DFT results

Compound  Space group  System  Theory  Remark  Result
monoclinic HfO2  -  W_Hf–C_O center, charge 0, on the O site with 3 Hf at 2.04 to 2.14 Å  r2SCAN  such values missed their lab check  initial-state O 1s binding-energy shift from the perfect crystal (one atom 3.4 Å from the defect's centre) 0.02 eV; initial-state O 1s binding-energy shift from the perfect crystal (mean over 3 atoms 3.6 Å from the defect's centre) 0.03 eV
corundum (Al2O3)  -  Si_Al–C_O center, charge -3  r2SCAN  such values missed their lab check  initial-state O 1s binding-energy shift from the perfect crystal (one atom 3.6 Å from the defect's centre) -1.59 eV
monoclinic ZrO2  P21/c  Ga_Zr–C_O center, charge +1, on the O site with 3 Zr at 2.05 to 2.16 Å  r2SCAN  such values missed their lab check  initial-state O 1s binding-energy shift from the perfect crystal (one atom 5.0 Å from the defect's centre) 0.47 eV
quartz (SiO2)  P3221  Cu_i–B_Si center, charge 0  r2SCAN  such values missed their lab check  initial-state O 1s binding-energy shift from the perfect crystal (one atom 3.1 Å from the defect's centre) 0.24 eV; initial-state O 1s binding-energy shift from the perfect crystal (one atom 3.2 Å from the defect's centre) 1.21 eV; initial-state O 1s binding-energy shift from the perfect crystal (one atom 3.3 Å from the defect's centre) 0.05 eV; initial-state O 1s binding-energy shift from the perfect crystal (one atom 3.4 Å from the defect's centre) 0.66 eV; initial-state Si 2p binding-energy shift from the perfect crystal (one atom 3.5 Å from the defect's centre) -0.32 eV; initial-state Si 2p binding-energy shift from the perfect crystal (one atom 3.6 Å from the defect's centre) 0.41 eV
ZrHfO4  Pc  H_i–Sr_Hf center, polar orthorhombic phase, Hf and Zr in alternate (001) planes, charge -3  r2SCAN  such values missed their lab check  initial-state O 1s binding-energy shift from the perfect crystal (one atom 3.3 Å from the defect's centre) -0.74 eV; initial-state O 1s binding-energy shift from the perfect crystal (one atom 3.4 Å from the defect's centre, the 3rd highest in value of 3 sorts there) -0.75 eV; initial-state O 1s binding-energy shift from the perfect crystal (one atom 3.4 Å from the defect's centre, the 2nd highest in value of 3 sorts there) -0.54 eV; initial-state O 1s binding-energy shift from the perfect crystal (one atom 3.4 Å from the defect's centre, the highest in value of 3 sorts there) -0.29 eV; initial-state O 1s binding-energy shift from the perfect crystal (one atom 3.6 Å from the defect's centre) -0.84 eV; initial-state O 1s binding-energy shift from the perfect crystal (one atom 4.3 Å from the defect's centre) -0.65 eV
zircon (ZrSiO4)  -  V_O–Y_Zr center, charge -1  r2SCAN  such values missed their lab check  initial-state O 1s binding-energy shift from the perfect crystal (mean over 2 atoms 3.4 Å from the defect's centre, the lower in value of 2 sorts there) -0.44 eV; initial-state O 1s binding-energy shift from the perfect crystal (one atom 3.4 Å from the defect's centre, the higher in value of 2 sorts there) -0.39 eV
hexagonal La2O3  -  H_i–Si_La center, charge 0  r2SCAN  such values missed their lab check  initial-state O 1s binding-energy shift from the perfect crystal (mean over 2 atoms 4.2 Å from the defect's centre) 0.00 eV; initial-state O 1s binding-energy shift from the perfect crystal (one atom 4.9 Å from the defect's centre) 0.05 eV; initial-state O 1s binding-energy shift from the perfect crystal (one atom 5.5 Å from the defect's centre) -0.32 eV
alpha-quartz GeO2  -  V_O–P_Ge center, charge -1  r2SCAN  such values missed their lab check  initial-state O 1s binding-energy shift from the perfect crystal (one atom 0.1 Å from the defect's centre) -1.66 eV; initial-state O 1s binding-energy shift from the perfect crystal (mean over 2 atoms 2.5 Å from the defect's centre) 0.12 eV; initial-state O 1s binding-energy shift from the perfect crystal (one atom 2.8 Å from the defect's centre) 0.28 eV; initial-state Ge 2p binding-energy shift from the perfect crystal (one atom 2.8 Å from the defect's centre, the lower in value of 2 sorts there) -0.37 eV; initial-state Ge 2p binding-energy shift from the perfect crystal (one atom 2.8 Å from the defect's centre, the higher in value of 2 sorts there) -0.09 eV; initial-state Ge 2p binding-energy shift from the perfect crystal (one atom 2.9 Å from the defect's centre) -2.76 eV
α-SnO  P4/nmm  K on Sn's site next to interstitial H, charge 0  r2SCAN  such values missed their lab check  initial-state O 1s binding-energy shift from the perfect crystal (one atom 0.9 Å from the defect's centre) 0.79 eV; initial-state O 1s binding-energy shift from the perfect crystal (mean over 2 atoms 2.6 Å from the defect's centre) -0.35 eV; initial-state O 1s binding-energy shift from the perfect crystal (one atom 3.0 Å from the defect's centre) -0.11 eV; initial-state O 1s binding-energy shift from the perfect crystal (one atom 3.1 Å from the defect's centre) -0.09 eV; initial-state O 1s binding-energy shift from the perfect crystal (one atom 3.4 Å from the defect's centre) -0.53 eV; initial-state O 1s binding-energy shift from the perfect crystal (one atom 4.1 Å from the defect's centre) 0.11 eV
rhombohedral LaAlO3  R-3c  interstitial H next to interstitial H, charge 0  r2SCAN  such values missed their lab check  initial-state O 1s binding-energy shift from the perfect crystal (mean over 2 atoms 2.0 Å from the defect's centre) 0.07 eV; initial-state O 1s binding-energy shift from the perfect crystal (mean over 2 atoms 2.1 Å from the defect's centre) -0.17 eV; initial-state O 1s binding-energy shift from the perfect crystal (mean over 2 atoms 3.1 Å from the defect's centre) 0.02 eV; initial-state O 1s binding-energy shift from the perfect crystal (mean over 2 atoms 3.3 Å from the defect's centre) 0.02 eV; initial-state O 1s binding-energy shift from the perfect crystal (mean over 4 atoms 4.2 Å from the defect's centre) 0.14 eV
beta-Ga2O3  C2/m  Pt on Ga's site, charge +1, on the Ga site with 6 O at 1.94 to 2.07 Å  r2SCAN  such values missed their lab check  initial-state O 1s binding-energy shift from the perfect crystal (one atom 2.0 Å from the defect's centre, the 3rd highest in value of 3 sorts there) 0.90 eV; initial-state O 1s binding-energy shift from the perfect crystal (mean over 2 atoms 2.0 Å from the defect's centre, the 2nd highest in value of 3 sorts there) 1.12 eV; initial-state O 1s binding-energy shift from the perfect crystal (mean over 3 atoms 2.0 Å from the defect's centre, the highest in value of 3 sorts there) 1.18 eV; initial-state O 1s binding-energy shift from the perfect crystal (one atom 3.4 Å from the defect's centre) 0.43 eV
cubic Y2O3  Ia-3  Al on Y's site next to Hf on Y's site, charge +1, on the Y site with 6 O at 2.25 to 2.33 Å and the Y site with 6 O at 2.28 Å  r2SCAN  such values missed their lab check  initial-state O 1s binding-energy shift from the perfect crystal (one atom 1.6 Å from the defect's centre) 0.11 eV; initial-state O 1s binding-energy shift from the perfect crystal (one atom 1.7 Å from the defect's centre) 0.00 eV; initial-state O 1s binding-energy shift from the perfect crystal (mean over 2 atoms 2.5 Å from the defect's centre) 0.49 eV; initial-state O 1s binding-energy shift from the perfect crystal (one atom 2.8 Å from the defect's centre) 0.46 eV; initial-state O 1s binding-energy shift from the perfect crystal (one atom 2.9 Å from the defect's centre) 0.49 eV; initial-state O 1s binding-energy shift from the perfect crystal (one atom 3.1 Å from the defect's centre) 0.41 eV